First-principles data

| crystal | case | functional | remark | result |
|---|---|---|---|---|
| pristine cobalt (0001) substrate | C atom (bonded to H and 2 C, and to Co of the surface; one of 3 alike) of intact adsorbed benzotriazole, 1.19 nm⁻² coverage | RPBE ΔSCF on r²SCAN+rVV10 geometries | its lab check passed, but had no case like this | C 1s core-level binding energy relative to E<sub>F</sub> (calibrated against one experimental peak) 284.64 eV |
| amorphous Sc2O3 | reaction Sc-O + HF → Sc-F + H-O of one molecule with one Sc-O bond, at one 2.11 Å bond picked for a low product, with the attacked Sc bonded to 6 O, and the leaving O to 4 Sc at angles of 101°, 104° and 113° to the bond, before the molecule comes | r²SCAN+rVV10 | a learned potential made the glass | Bader charge on the attacked Sc atom 2.05 e; q<sub>Bader</sub>(leaving O) -1.37 e |